Computed values

## Y2Pt2NiPdIn2 (P3m1), 1 + 1 superlattice
MACE-MPA-0 (machine-learned potential) results
formation energy per atom: -0.8 eV/atom